Computed values

HSE06 predicts that a neutral sulfur-on-gallium antisite defect (S_Ga) in HfGaS in P4/nmm (48-atom supercell, referenced to the pure elements) (remark: doubtful: it includes the strain energy of another functional's geometry) has a defect formation energy of -1.32 eV.
PBEsol predicts that a neutral germanium vacancy (V_Ge) (site 2 of 2) in GeSi2 in P2/m (48-atom simulation cell, Ge-rich chemical potentials) has a defect formation energy of 3.35 eV.
PET-MAD-S 1.6 (machine-learned potential) predicts that a neutral silver vacancy (V_Ag) (14-fold site) in Mg3Ag4Al in R-3m (32-atom supercell, referenced to the pure elements) has a defect formation energy of 0.67 eV.
r²SCAN+D3(BJ)-ATM predicts that a neutral indium vacancy (V_In) (site 6 of 6) in In6Al2P5Sb3 in Pm (32-atom supercell, referenced to the pure elements) has a defect formation energy of 4.01 eV.
HSE06 gives a neutral arsenic vacancy (V_As) in In2AlPAs2 in P-3m1 (24-atom supercell, referenced to the pure elements) (remark: doubtful: it includes the strain energy of another functional's geometry) a defect formation energy of 0.19 eV.
r²SCAN+rVV10 gives a neutral zirconium vacancy (V_Zr) (site 2 of 2) in Zr3Cr2N5 in C2/m (30-atom supercell, referenced to the pure elements) a defect formation energy of 2.37 eV.
rVV10 gives a neutral Mo-on-Zr antisite in ZrMoSeTe3 in P3m1 (24-atom cell, from the pure elements) a defect formation energy of 2.20 eV.
vdW-DF2 gives a neutral indium vacancy (V_In) (next to 2 As and 2 P) in In5N2PAs2 in Imm2 (30-atom supercell, referenced to the pure elements) (remark: doubtful: it includes the strain energy of another functional's geometry) a defect formation energy of 0.90 eV.